r²SCAN run on InGaZnO₄ quenched into the amorphous state at 3 K ps⁻¹, O atom (bonded to 2 In and 1 Zn; 3.34 Å from the defect) at interstitial H (charge -1; as a hydroxyl; nearest metals Zn at 2.3 Å, Zn at 2.5 Å, In at 2.6 Å, In at 2.6 Å and Ga at 3.0 Å) (remark: not checked against measurements; a learned potential made the glass; it may ionize in a larger cell; metals trap two of the electrons, and in HSE06 such forms are almost never as stable as charge +1; without the cell's charged background, about 0.2 eV higher per unit of positive charge; with the core hole its sign may differ) finished: initial-state O 1s core-level binding energy shift relative to the O average in the defect-free film = -0.73 eV, initial-state O 1s core-level binding energy shift relative to the same atom in the defect-free structure = 0.01 eV